Formula  Case  Method  Remark  ΔE‡ for Sc–O cleavage relative to separated reactants [kJ mol⁻¹]  Electronic energy ΔE of the product complex referenced to the free reactants [kJ mol⁻¹]
wet-etch step in which aqueous OH⁻ breaks the Sc-O bond of the Sc2O3 cluster model Sc(OH)F(H2O)-OSc(OH)2(H2O)  3 extra explicit H2O, [etchant] = 1 M, hydrolysis pathway  ωB97M-V/SMD//B3LYP-D4  this method missed its lab check; includes the metal's uptake of water; the metal may hold too few waters; forms with a further bridge, which can be much lower, were left out  -146.4  -156.2